Rh6PdPt2 [P42/mnm]
functional: DFT-r2SCAN
formation energy from the elements: 0.01 eV/atom

CuNbO₃ [Pnma, no. 62]
functional: DFT-r2SCAN
formation energy from the elements: -2.08 eV/atom

NbRhGe [Pnma]
functional: DFT-r2SCAN
formation energy from the elements: -0.67 eV/atom

Sr3Ir2H12 [P-3m1]
functional: DFT-r2SCAN
formation energy from the elements: -0.68 eV/atom